Calculated properties

At the r2SCAN+rVV10 level, an α-In2Se3-type monolayer of AlGaSe3 (Se-Al-Se-Ga-Se from the bottom) (polar AbBaC arrangement on the lattice of the polar form, which has its tetrahedrally coordinated metal below) (remark: not checked against measurements) shows an energy relative to the polar form of -5.11 meV per 5-atom cell.

According to r2SCAN, Ga2SeTe2 quintuple layer of α-In2Se3 type (Te-Ga-Se-Ga-Te from the top) (6-fold metals, middle anion centred, AbCaB, polar-phase lattice parameters) (remark: not checked against measurements; the gap closes away from the polar form, so it's sensitive to the k-mesh; the polar form is unstable) has an energy relative to the polar form of 783.02 meV per 5-atom cell.

At the r2SCAN level, an α-In2Se3-type monolayer of AlInTe3 (Te-Al-Te-In-Te from the bottom) (E(reversed) − E(polar, fourfold metal below), reversed form on its own relaxed lattice) (remark: not checked against measurements) shows an energy relative to the polar form of 59.58 meV per 5-atom cell.

According to r2SCAN+rVV10, α-In2Se3-type monolayer Al2SSe2 (S-Al-Se-Al-Se, bottom to top) (reference: polar form with bottom tetrahedral metal, AbCaB configuration with both cations octahedral and the middle anion centred, at its own equilibrium lattice constant) (remark: not checked against measurements) has an energy relative to the polar form of 167.61 meV per 5-atom cell.